First-principles data

1. interstitial H near the interface of orthorhombic Hf0.5Zr0.5O2(100) on amorphous Al2O3, 1.4 Å into the amorphous Al2O3 from interface 1, bonded to 1 O at charge +1, bonded to 1 Hf + 1 Zr at charge -1: DFT (r2SCAN) (remark: one site in one model; a metastable level in HSE06; the H stays a proton, with its electrons on the stack's own atoms; its depth differs with its charge; the same calculation in HSE06 missed its lab check) transition level above valence band of orthorhombic Hf0.5Zr0.5O2 (+1/0) 4.41 eV, transition level above valence band of orthorhombic Hf0.5Zr0.5O2 (0/-1) 2.46 eV